With harmonic transition-state theory on rev-vdW-DF2, we obtain for scission of surface-bound CH2C into surface-bound CH2 and a carbon adatom on Ru(10-11) (remark: this method missed its lab check on barriers) a log10 of the forward rate constant in s⁻¹ (200 °C) of 2.4, a log10 of the forward rate constant in s⁻¹ (300 °C) of 4.3, a log10 of the forward rate constant in s⁻¹ (400 °C) of 5.7 and a log10 of the backward rate constant in s⁻¹ (300 °C, per site at unit coverages) of -0.3.